[HISS] m-hafnium oxide, Rh replacing Hf, total magnetic moment 1 μB for q = -2 and 0 μB for q = -3, metastable configuration at q = -3 (remark: a lower electronic state was found; such values missed their lab check): reorganization energy in charge state -2, from the optimized geometry of charge state -3 = 2.24 eV, reorganization energy in charge state -3, from the optimized geometry of charge state -2 = 1.74 eV
[DFT (r2SCAN)] β-silicon nitride [P63/m], Ag replacing Si, net magnetization 4 μB (q = +1), 3 μB (q = 0) (remark: the spin is unsure; one charge would lose its carrier to a band; from an extrapolated curve; such values missed their lab check): reorganization energy in charge state +1, from the optimized geometry of charge state 0 = 0.28 eV, Huang–Rhys S of the final charge state +1 after a vertical transition at the geometry of charge state 0 = 4.8